Task: estimate the PBEsol on r²SCAN+rVV10 geometries result for a slab model of the monoclinic HfO2 (-111) surface (P21/c, free-standing, 6 cation layers) (with 2 H2O taken up on each face, doped with 1 Ti for Hf per 44 Å² cell, dopants in the outermost cation layer) (remark: the same calculation in r2SCAN+rVV10 missed its lab check).
Answer: Ti segregation energy relative to the film centre (negative if favourable) -0.133 eV per Ti